First-principles data

We ran DFT (r2SCAN) on CoWB (No. 62) and found that its lowest optical phonon frequency at Γ is 132 1/cm and its ω$_{max}$(Γ) without LO-TO splitting is 614 1/cm.
When Se$_{2}$O$_{2}$Cl$_{6}$ (No. 2) is calculated with r2SCAN+D4, the lowest optical phonon frequency at Γ is 31 1/cm and the highest Γ-point phonon frequency including LO–TO splitting is 969 1/cm.
When BaNaAs (No. 62) is calculated with r2SCAN+rVV10, the lowest optical phonon frequency at Γ is 50 1/cm and the highest Γ-point phonon frequency including LO–TO splitting is 204 1/cm.
We ran r2SCAN+D4 on H$_{3}$P$_{2}$OI$_{3}$ (No. 1) and found that its lowest optical phonon frequency at Γ is 31 1/cm and its ω$_{max}$(Γ) without LO-TO splitting is 2461 1/cm.
When GaZnSr (No. 194) is calculated with DFT (r2SCAN), the lowest optical phonon frequency at Γ is 74 1/cm and the ω$_{max}$(Γ) without LO-TO splitting is 179 1/cm.
We ran r2SCAN+rVV10 on Mg3CdS4 (Cmmm) and found that its lowest optical phonon frequency at Γ is 92 1/cm and its ω$_{max}$(Γ) without LO-TO splitting is 335 1/cm.
We ran r2SCAN+rVV10 on SBr2 (Cc) and found that its lowest optical phonon frequency at Γ is 20 1/cm and its highest Γ-point phonon frequency including LO–TO splitting is 390 1/cm.
We ran r2SCAN+rVV10 on Hf$_{2}$LaTlS$_{6}$ (No. 26) and found that its lowest optical phonon frequency at Γ is 41 1/cm and its highest Γ-point phonon frequency including LO–TO splitting is 427 1/cm.
When PtZr$_{4}$Si$_{4}$ (No. 12) is calculated with DFT (r2SCAN), the lowest optical phonon frequency at Γ is 105 1/cm and the ω$_{max}$(Γ) without LO-TO splitting is 425 1/cm.
We ran r2SCAN+rVV10 on Au$_{3}$Cs$_{3}$As$_{2}$ (No. 166) and found that its lowest optical phonon frequency at Γ is 40 1/cm and its highest Γ-point phonon frequency including LO–TO splitting is 227 1/cm.
When LiGeP (P63mc) is calculated with r2SCAN+rVV10, the lowest optical phonon frequency at Γ is 54 1/cm and the highest Γ-point phonon frequency including LO–TO splitting is 380 1/cm.
We ran r2SCAN+rVV10 on cesium hexafluorophosphate (No. 166) and found that its lowest optical phonon frequency at Γ is -48 1/cm and its highest Γ-point phonon frequency including LO–TO splitting is 898 1/cm.
When manganese fluorosilicate (No. 149) is calculated with r2SCAN+U, the lowest optical phonon frequency at Γ is 111 1/cm and the ω$_{max}$(Γ) without LO-TO splitting is 711 1/cm.
When cesium cadmium chloride (No. 123) is calculated with r2SCAN+rVV10, the lowest optical phonon frequency at Γ is -45 1/cm and the highest Γ-point phonon frequency including LO–TO splitting is 336 1/cm.
When P$_{4}$N$_{4}$Br$_{8}$ (No. 82) is calculated with r2SCAN+rVV10, the lowest optical phonon frequency at Γ is 29 1/cm and the highest Γ-point phonon frequency including LO–TO splitting is 1274 1/cm.
When mercurous bromide (No. 139) is calculated with r2SCAN+rVV10, the lowest optical phonon frequency at Γ is 37 1/cm and the highest Γ-point phonon frequency including LO–TO splitting is 209 1/cm.
We ran r2SCAN+rVV10 on ThSeS (Pnma) and found that its lowest optical phonon frequency at Γ is 59 1/cm and its highest Γ-point phonon frequency including LO–TO splitting is 332 1/cm.
When SnP$_{4}$F$_{2}$ (No. 6) is calculated with r2SCAN+rVV10, the lowest optical phonon frequency at Γ is 34 1/cm and the highest Γ-point phonon frequency including LO–TO splitting is 468 1/cm.
We ran r2SCAN+U on Rb2KFeF6 (Fm-3m) and found that its lowest optical phonon frequency at Γ is -56 1/cm and its ω$_{max}$(Γ) without LO-TO splitting is 539 1/cm.
When GeCl4 (P21/c) is calculated with r2SCAN+D4, the lowest optical phonon frequency at Γ is 31 1/cm and the highest Γ-point phonon frequency including LO–TO splitting is 460 1/cm.
We ran r2SCAN+D4 on bismuth chloride (No. 62) and found that its lowest optical phonon frequency at Γ is 23 1/cm and its highest Γ-point phonon frequency including LO–TO splitting is 317 1/cm.
We ran r2SCAN+rVV10 on L-SbOF (Pnma) and found that its lowest optical phonon frequency at Γ is 44 1/cm and its highest Γ-point phonon frequency including LO–TO splitting is 664 1/cm.